{"compound": "(101)-oriented α-cristobalite SiO2 with surface concentrations of 2.4 × 10¹⁴ OSi(CH3)3/cm² and 2.4 × 10¹⁴ OH/cm²", "system": "C atom (in a molecule with no bond to the surface; bonded to 3 H and S) of intact adsorbed MeSO3H, at a coverage of 0.61/nm²", "method": "r2SCAN+rVV10", "remark": "one of several forms of this termination", "interatomic distance between bonded C and H atoms [Å]": 1.09, "interatomic distance between bonded C and S atoms [Å]": 1.76, "height above the topmost non-hydrogen atom of the adsorbate-free surface [Å]": 0.1}
{"compound": "clean monoclinic HfO2(-111) surface", "system": "C atom (in C9H21O3Ti; bonded to 3 H and C; one of 6 alike) of the adsorbed product of the step Ti(OiPr)4 → Ti(OiPr)3* + OiPr*, at a coverage of 0.76/nm²", "method": "r2SCAN+rVV10", "remark": "the product may have lower forms", "interatomic distance between bonded C and H atoms [Å]": 1.09, "C–C bond length [Å]": 1.52, "height above the topmost non-hydrogen atom of the adsorbate-free surface [Å]": 2.8}